Computed values

rev-vdW-DF2 run on cyclo[C(C)CCHCHCH] adsorbed on Rh(111) finished: d(C_ads–Rh_surf), shortest = 1.97 angstrom, max. C-C bond length (adsorbate) = 1.48 angstrom, d_C–H of the adsorbed species = 1.09 angstrom